First-principles data

- AlGaN2 in P-4m2: DFT (PBEsol) elastic constant C13 154.3 GPa, elastic constant C33 274.1 GPa, elastic constant C44 163.3 GPa, Poisson's ratio (Hill average) 0.261, Vickers hardness (empirical estimate) 16.82 GPa, longitudinal speed of sound in a polycrystal 8.525 km/s